Computed values

## tetragonal HgCdTe$_{2}$ (100) [zincblende (110)] covered by tetragonal TiSb$_{2}$ (101)
r2SCAN+rVV10 results
remark: this method failed a lab check: work of separation
ideal work of separation: 0.78 J m-2

## TaNi$_{2}$Se$_{3}$ bilayer
r2SCAN+rVV10 results
remark: this method failed a lab check: work of separation
W$_{sep}$: 0.346 J m-2

## interface between Li (110) and SrF$_{2}$ (111)
r2SCAN+rVV10 results
remark: this method failed a lab check: a work of adhesion's change between two substrates
ideal work of separation: 0.45 J m-2
metal–substrate work of adhesion W$_{a}$ (not exceeding 2σ_metal): 0.45 J m-2
Young contact angle θ$_{Y}$: 100 degrees

## orthorhombic BaCu$_{2}$Se$_{2}$ (001) covered by cubic TbHg (110)
r2SCAN+rVV10 results
remark: this method failed a lab check: work of separation
ideal work of separation: 2.06 J m-2

## tetragonal Ga$_{2}$AsP (100) [zincblende (110)] covered by tetragonal Cu$_{2}$CdGeSe$_{4}$ (001)
r2SCAN+rVV10 results
ideal work of separation: 0.54 J m-2
shortest interatomic distance across the interface: 2.21 Å
interface dipole potential: 0.30 eV

## P63/mcm Hf5Si3(10-10) on Ia-3 Y2O3(110)
r2SCAN+rVV10 results
remark: this method failed a lab check: work of separation
ideal work of separation: 2.13 J m-2

## trigonal Ag$_{2}$F (10$\bar{1}$0) covered by NiAs-type RhTe (10$\bar{1}$0)
r2SCAN+rVV10 results
ideal work of separation: 1.26 J m-2
shortest interatomic distance across the interface: 2.71 Å
contact potential difference Φ(film) − Φ(substrate): -0.13 eV

## tetragonal BiOF (001) covered by monoclinic La$_{2}$Si$_{2}$O$_{7}$ (011)
r2SCAN+rVV10 results
ideal work of separation: 0.58 J m-2
shortest interatomic distance across the interface: 2.54 Å
interface dipole potential: -0.88 eV